DFT results

crystal	symmetry	method	density [g/cm³]	energy above competing phases [meV/atom]	cohesive energy [eV/atom]	states at Fermi level [per eV per atom]
tetragonal ScNi4P2	P4_2/mnm	r2SCAN	6.75	-34	5.06	0.68